When FeO32Y15 (space group Cm) is calculated with r²SCAN, under hydrostatic pressure, the bulk modulus under hydrostatic pressure is 152 GPa.
When CaCu3O4 (space group Pm-3n) is calculated with r²SCAN+U, under hydrostatic pressure, the bulk modulus under hydrostatic pressure is 166 GPa.